Computed values

compound; space group; case; method; remark; formation energy [eV]
ordered HfS0.5Se0.5Te; P3m1, #156; neutral H_i defect, 24-site supercell, all Δμ = 0 relative to the elemental phases; PET-MAD-S 1.6 (machine-learned potential); doubtful: it includes the strain energy of another functional's geometry; 1.0
ordered Ga0.5Al0.5P; P-4m2, #115; neutral P_Al defect, 32-site supercell, all Δμ = 0 relative to the elemental phases; DFT (r2SCAN); doubtful: it includes the strain energy of another functional's geometry; 3.7
Ge2Si5; Cm; neutral Ge-on-Si antisite (site 2 of 10), 42-atom cell, Si-rich; SCAN; doubtful: it includes the strain energy of another functional's geometry; 0.0
BiAsO4; P21/c; neutral O vacancy (site 3 of 4), 24-atom cell, from the pure elements; DFT (r2SCAN); doubtful; 1.8
GaAlO3; R-3, #148; neutral V_Al defect, 40-site supercell, all Δμ = 0 relative to the elemental phases; DFT (PBE); doubtful: it includes the strain energy of another functional's geometry; 12.2
ordered Ta0.5Nb0.5N; Pmm2, #25; neutral V_N defect (next to 2 Nb and 4 Ta), 32-site supercell, all Δμ = 0 relative to the elemental phases; PET-MAD-S 1.6 (machine-learned potential); -; 3.5
MgZn2O3; P3m1, #156; neutral V_O defect (site 4 of 6), 36-site supercell, all Δμ = 0 relative to the elemental phases; SevenNet-l3i5 (machine-learned potential); -; 4.0
Sn2Pb3Se4Te; I4mm, #107; neutral Te_Pb defect (next to 2 Se and 4 Te), 30-site supercell, all Δμ = 0 relative to the elemental phases; rev-vdW-DF2; doubtful: it includes the strain energy of another functional's geometry; 1.6
InGaAl2N4; P-42m; neutral In-on-Al antisite, 32-atom cell, from the pure elements; PBE+D3(BJ); -; 3.2
ordered Ge0.2Si0.8; R3m, #160; neutral V_Si defect (site 4 of 8), 40-atom simulation cell, Ge-rich chemical potentials; PET-OMAD-S (machine-learned potential); -; 3.0
Ta3Nb4VN8; Cm, #8; neutral vanadium-on-Nb antisite defect (site 4 of 4), 32-site supercell, all Δμ = 0 relative to the elemental phases; DFT (PBEsol); -; 0.3
A15 triniobium tin; Pm-3n, #223; neutral V_Sn defect, 32-atom simulation cell, Sn-rich chemical potentials; DFT (r2SCAN); doubtful: it includes the strain energy of another functional's geometry; 4.3